DFT results

According to DFT-HSE06, (V_O + H) near the interface of amorphous SiO2 with overlying monoclinic HfO2(001) (1.5 Å into the monoclinic HfO2 from interface 1) (remark: one site in one model; a metastable level; the passivant doesn't stay bonded at the defect; the defect moves or rebonds away from this site; its depth differs with its charge; this method missed its lab check) has a (+3/+2) charge transition level above the VBM of monoclinic HfO2 of 3.92 eV and a (+2/+1) charge transition level above the VBM of monoclinic HfO2 of 2.34 eV.